First-principles data

- C54 TiSi2 [Fddd], ion: Si, by: vacancy, directions: 1: a learned potential (on structures that it relaxed and DFT didn't) Em(V_Si) along the lowest-barrier path (MLIP) 0.37 eV